With DFT (r2SCAN), we obtain for Li$_{3}$PrBi$_{2}$ (space group P-3m1, trigonal) a CIELAB lightness L* of 70, a CIELAB a* (+ red, − green) of 4, a b* coordinate in CIELAB colour space of -3 and a colour coordinate C* (CIELAB) of 5.
Calculations on Y$_{2}$ZrInC (space group P4/mmm, tetragonal) with DFT (r2SCAN) yield a CIELAB lightness L* of 78, a CIELAB a* (+ red, − green) of -2, a b* coordinate in CIELAB colour space of 0.00 and a colour coordinate C* (CIELAB) of 2.
With DFT (r2SCAN), we obtain for PaRu$_{3}$ (space group Pm-3m, cubic) a CIELAB lightness L* of 84, a CIELAB a* (+ red, − green) of 0.00, a b* coordinate in CIELAB colour space of 17 and a colour coordinate C* (CIELAB) of 17.
With r²SCAN+U, we obtain for CaCuMg$_{6}$O$_{8}$ (space group P4/mmm, tetragonal) a CIELAB lightness L* of 33, a CIELAB a* (+ red, − green) of 0.00, a b* coordinate in CIELAB colour space of -4 and a colour coordinate C* (CIELAB) of 4.